First-principles data

crystal, system, method, remark, "Fermi level, counted upwards from the conduction band minimum, at which the ion takes two electrons and parts into a neutral O vacancy and a distant ion (charge +1) [eV]"
F on O's site in amorphous InGaZnO4 of low density (5.53 g/cm³), "at an O site originally bonded to Ga at 1.91 Å, Zn at 2.01 Å, Zn at 2.03 Å, Zn at 2.19 Å", DFT-HSE06, a learned potential made the glass; not checked against measurements; one site in one model, 0.49